Simulation summary

When a Be atom occupying an In lattice site in InAl₃As₄ (space group P4̄3m, cubic) (alloy with ordered site occupancies) is calculated with r²SCAN, the distance between Be and its nearest neighbor As in the -1 charge state is 2.31 angstrom and the Be displacement from the ideal lattice site, charge state -1 is 0.00 angstrom.